Simulation summary

Crystal; Space group; System; Method; Remark; Result
W2RuAl3; R-3m; -; OFR2; -; N(E) within ~0.2 eV of EF 0.503 states/eV per atom
Cu₂CdPbSeS₃; No. 1; -; r2SCAN+D3(BJ); -; N(E) within ~0.2 eV of EF 0.288 states/eV per atom
Fe3Co2Al3; R3m; at 12 GPa; DFT-r2SCAN; doubtful; "N(E) within ~0.2 eV of EF 0.493 states/eV per atom; DOS spin polarization near EF -0.03 %; highest spin moment of any atom 2.665 μ_B"
niobium monosulfide; No. 187; +0.75% [11̄00] uniaxial strain; DFT-PBEsol; -; "N(E) within ~0.2 eV of EF 0.598 states/eV per atom; mean Fermi velocity ⟨vF⟩ 5.817 10⁵ m/s; E(ε) − E(0) 0.669 meV/atom; uniaxial stress σ (positive in tension) 1.769 GPa"
Co₆AgAl₂; No. 69; -; DFT-PBEsol; -; "N(E) within ~0.2 eV of EF 0.816 states/eV per atom; DOS spin polarization near EF -47.20 %; highest spin moment of any atom 1.438 μ_B"
In₃GaN₃Sb; No. 156; -; HSEsol; -; N(E) within ~0.2 eV of EF 0.141 states/eV per atom
TaPd₂In; No. 123; -; AM05; -; "N(E) within ~0.2 eV of EF 0.771 states/eV per atom; mean Fermi velocity ⟨vF⟩ 3.358 10⁵ m/s"
MgPt₈; No. 139; -; PBEsol+SOC; -; N(E) within ~0.2 eV of EF 1.050 states/eV per atom
V₃Pd₂Pt; No. 123; -; mBEEF; doubtful: the pseudopotential, basis or grid may have caused an error; N(E) within ~0.2 eV of EF 0.723 states/eV per atom
Pt3Ni4; R3; -; DFT-HSE06; -; "N(E) within ~0.2 eV of EF 0.414 states/eV per atom; DOS spin polarization near EF -49.80 %; highest spin moment of any atom 1.231 μ_B"
CoPt₂; No. 139; -; DFT-PBEsol; -; "N(E) within ~0.2 eV of EF 0.915 states/eV per atom; mean Fermi velocity ⟨vF⟩ 4.428 10⁵ m/s; DOS spin polarization near EF -45.71 %; highest spin moment of any atom 1.935 μ_B"
Pd₃Ag₂; No. 123; biaxially strained by +2% in the (001) plane; DFT-HSE06; doubtful; "N(E) within ~0.2 eV of EF 0.492 states/eV per atom; E(ε) − E(0) 4.282 meV/atom"
Sn2PSe2; R-3m; +1.6% uniaxial strain along [11-20], other dimensions held; r2SCAN+D3(BJ); -; "N(E) within ~0.2 eV of EF 0.217 states/eV per atom; E(ε) − E(0) 2.201 meV/atom; uniaxial stress σ (positive in tension) 1.736 GPa"
dibarium nitride; No. 166; -; HSE06+D3(BJ); -; "N(E) within ~0.2 eV of EF 0.448 states/eV per atom; mean Fermi velocity ⟨vF⟩ 3.581 10⁵ m/s"
PtB; I41/amd; -; DFT-HSE06; -; N(E) within ~0.2 eV of EF 0.276 states/eV per atom
Au₃Mg₄; No. 71; at the lattice parameters of Au₃Ag₄; DFT-PBEsol; -; N(E) within ~0.2 eV of EF 0.291 states/eV per atom
PbSi₈C; No. 160; -; DFT-PBEsol; doubtful; N(E) within ~0.2 eV of EF 0.177 states/eV per atom
Sr₂Ti₂Sb₂OF₂; No. 139; -; TPSS; -; N(E) within ~0.2 eV of EF 0.413 states/eV per atom
SbBSe; No. 166; biaxially strained by +4.5% in the (0001) plane; DFT (LDA); -; N(E) within ~0.2 eV of EF 0.163 states/eV per atom
gamma-TiAl; P4/mmm; +0.5% uniaxial strain along [001]; TPSS; -; "N(E) within ~0.2 eV of EF 0.888 states/eV per atom; mean Fermi velocity ⟨vF⟩ 3.742 10⁵ m/s"
TiMoCo; No. 44; at the lattice parameters of WMoCo; DFT (LDA); -; "N(E) within ~0.2 eV of EF 1.151 states/eV per atom; mean Fermi velocity ⟨vF⟩ 2.391 10⁵ m/s"
tetragonal TaRu; -; -; r2SCAN+SOC; -; N(E) within ~0.2 eV of EF 0.922 states/eV per atom
L12 TiPd₃; -; -2.4% [111] uniaxial strain; DFT (LDA); -; "N(E) within ~0.2 eV of EF 0.541 states/eV per atom; mean Fermi velocity ⟨vF⟩ 2.188 10⁵ m/s; E(ε) − E(0) 8.803 meV/atom; uniaxial stress σ (positive in tension) -8.555 GPa"
Co2TaSi2; I4/mmm; +1.2% biaxial strain in the (100) plane; SG4; -; "N(E) within ~0.2 eV of EF 0.471 states/eV per atom; E(ε) − E(0) 4.084 meV/atom; mean in-plane stress (negative in compression) 4.447 GPa"